Within r²SCAN+rVV10, from the Fermi surface, Hg2SbOF6 in Fd-3m is found to have a mean plasma frequency of 0.85 eV.